Computed values

Q: What does HSE06 + SOC give for electron transport in SrLaMgNbO$_{6}$ in I$\bar{4}$?
A: The thermoelectric power at 300 K and a carrier density of 1e+18 cm⁻³ is -710 μV K⁻¹, the thermoelectric power at 300 K and a carrier density of 1e+19 cm⁻³ is -512 μV K⁻¹, the thermoelectric power at 300 K and a carrier density of 1e+20 cm⁻³ is -315 μV K⁻¹ and the thermoelectric power at 300 K and a carrier density of 1e+21 cm⁻³ is -131 μV K⁻¹.

Q: What does r2SCAN + SOC give for electron transport in Rb$_{2}$CdO$_{2}$ in Pbcn?
A: The thermoelectric power at 300 K and a carrier density of 1e+18 cm⁻³ is -370 μV K⁻¹, the thermoelectric power at 300 K and a carrier density of 1e+19 cm⁻³ is -183 μV K⁻¹ and the thermoelectric power at 300 K and a carrier density of 1e+20 cm⁻³ is -54 μV K⁻¹.

Task: estimate the HSE06 + SOC result for electron transport in Ca$_{2}$Ti$_{2}$SnO$_{8}$ in C2/m.
Answer: thermoelectric power at 300 K and a carrier density of 1e+18 cm⁻³ -683 μV K⁻¹, thermoelectric power at 300 K and a carrier density of 1e+19 cm⁻³ -485 μV K⁻¹, thermoelectric power at 300 K and a carrier density of 1e+20 cm⁻³ -290 μV K⁻¹ and thermoelectric power at 300 K and a carrier density of 1e+21 cm⁻³ -114 μV K⁻¹

Q: What does r2SCAN + SOC give for holes in Ag2ZnSiSe4 in I-4?
A: The thermoelectric power at 300 K and a carrier density of 1e+18 cm⁻³ is 643 μV K⁻¹, the thermoelectric power at 300 K and a carrier density of 1e+19 cm⁻³ is 447 μV K⁻¹, the thermoelectric power at 300 K and a carrier density of 1e+20 cm⁻³ is 266 μV K⁻¹ and the thermoelectric power at 300 K and a carrier density of 1e+21 cm⁻³ is 113 μV K⁻¹.

Q: What does r2SCAN + SOC give for free holes in Ag$_{2}$GaBS$_{4}$ in I$\bar{4}$?
A: The thermoelectric power at 300 K and a carrier density of 1e+18 cm⁻³ is 612 μV K⁻¹, the thermoelectric power at 300 K and a carrier density of 1e+19 cm⁻³ is 415 μV K⁻¹, the thermoelectric power at 300 K and a carrier density of 1e+20 cm⁻³ is 230 μV K⁻¹ and the thermoelectric power at 300 K and a carrier density of 1e+21 cm⁻³ is 103 μV K⁻¹.

Q: What does HSE06 + SOC give for free holes in TlBiS$_{2}$ in R$\bar{3}$m?
A: The thermoelectric power at 300 K and a carrier density of 1e+18 cm⁻³ is 246 μV K⁻¹, the thermoelectric power at 300 K and a carrier density of 1e+19 cm⁻³ is 102 μV K⁻¹ and the thermoelectric power at 300 K and a carrier density of 1e+20 cm⁻³ is 73 μV K⁻¹.

Task: estimate the r2SCAN + SOC result for holes in SrAl4Sb2O12 in I4/m.
Answer: thermoelectric power at 300 K and a carrier density of 1e+18 cm⁻³ 572 μV K⁻¹, thermoelectric power at 300 K and a carrier density of 1e+19 cm⁻³ 375 μV K⁻¹, thermoelectric power at 300 K and a carrier density of 1e+20 cm⁻³ 188 μV K⁻¹ and thermoelectric power at 300 K and a carrier density of 1e+21 cm⁻³ 51 μV K⁻¹

Q: What does HSE06 + SOC give for free holes in Bi$_{3}$O$_{3}$S in R$\bar{3}$?
A: The thermoelectric power at 300 K and a carrier density of 1e+18 cm⁻³ is 0 μV K⁻¹, the thermoelectric power at 300 K and a carrier density of 1e+19 cm⁻³ is 0 μV K⁻¹, the thermoelectric power at 300 K and a carrier density of 1e+20 cm⁻³ is 4 μV K⁻¹ and the thermoelectric power at 300 K and a carrier density of 1e+21 cm⁻³ is 20 μV K⁻¹.